First-principles data

Cl diffusion in fcc Au (bulk) was studied in RPBE (remark: the same calculation in r2SCAN missed its lab check), where its substitutional Cl energy relative to the most stable Cl site there equals 0.27 eV and its energy difference between the substitutional Cl–vacancy pair on Au sites and the most stable state of Cl there equals 0.00 eV.